Computed values

Crystal  Space group  Case  Method  Remark  Base-10 logarithm of the number of vacancies per host atom needed to bind half of the hydrogen atoms at 100 °C  Base-10 logarithm of the number of vacancies per host atom needed to bind half of the hydrogen atoms at 400 °C  Base-10 logarithm of the number of vacancies per host atom needed to bind half of the hydrogen atoms at 800 °C
vanadium nitride (V₂N)  No. 162  hydrogen trapped by the nitrogen vacancy, energetically most favorable N site  r2SCAN  not checked against measurements  -9.0  -5.2  -3.4
Re  No. 194  bound vacancy–hydrogen pair  r²SCAN+rVV10 on rescaled r²SCAN geometries  not checked against measurements  -5.5  -3.1  -2.0
RuTi  Pm-3m  H trapped at a vacancy of Ru  r2SCAN  not checked against measurements  -13.6  -7.6  -4.8
Ni₃Al intermetallic  No. 221  hydrogen trapped by the nickel vacancy  r²SCAN+rVV10 on rescaled r²SCAN geometries  not checked against measurements; run without spin, though r2SCAN would give the crystal moments  -4.8  -3.1  -2.3
ruthenium silicide (RuSi)  No. 221  hydrogen trapped by the silicon vacancy  RPBE on rescaled r²SCAN geometries  not checked against measurements  -16.2  -9.2  -6.0
tantalum carbide (TaC)  No. 225  hydrogen trapped by the tantalum vacancy  r²SCAN+rVV10 on rescaled r²SCAN geometries  not checked against measurements  -25.8  -14.6  -9.4
hafnium carbide (HfC)  No. 225  hydrogen trapped by the hafnium vacancy  r²SCAN+rVV10 on rescaled r²SCAN geometries  not checked against measurements; the lone vacancy reconstructs, with host C displaced off the lattice sites  -29.7  -16.4  -10.3
Ti2CN  I41/amd  H trapped at a vacancy of Ti  r2SCAN  not checked against measurements  -26.7  -14.9  -9.5
palladium silicide (Pd₂Si)  No. 189  hydrogen trapped by the silicon vacancy, energetically most favorable Si site  PBEsol on rescaled r²SCAN geometries  not checked against measurements  -10.6  -6.0  -3.9
RuAl  Pm-3m  H trapped at a vacancy of Al  PBEsol on rescaled r²SCAN geometries  not checked against measurements; the lone vacancy reconstructs, with one Ru atom moved from its own site to a site of Al  -8.4  -4.7  -3.0
Ni₂Al₃ intermetallic  No. 164  hydrogen trapped by the nickel vacancy  RPBE on rescaled r²SCAN geometries  not checked against measurements  -4.9  -3.0  -2.2
NbAl₃ intermetallic  No. 139  hydrogen trapped by the niobium vacancy  r²SCAN+rVV10 on rescaled r²SCAN geometries  not checked against measurements  -4.1  -2.6  -1.9
titanium boride (TiB₂)  No. 191  hydrogen trapped by the titanium vacancy  r2SCAN  not checked against measurements  -17.4  -10.1  -6.8
TaN  P-62m  H trapped at a vacancy of Ta, the lowest of the inequivalent Ta sites  r2SCAN  not checked against measurements  -18.4  -10.5  -6.9
RhAl intermetallic  No. 221  hydrogen trapped by the rhodium vacancy  RPBE on rescaled r²SCAN geometries  not checked against measurements  -10.4  -5.8  -3.7
Ti  No. 194  bound vacancy–hydrogen pair  r²SCAN+rVV10 on rescaled r²SCAN geometries  not checked against measurements  -4.4  -2.7  -1.9
zirconium boride (ZrB₂)  No. 191  hydrogen trapped by the zirconium vacancy  r²SCAN+rVV10 on rescaled r²SCAN geometries  not checked against measurements  -17.5  -10.2  -6.8
WN  Pm-3m  H trapped at a vacancy of N  r2SCAN  not checked against measurements  -15.8  -9.1  -5.9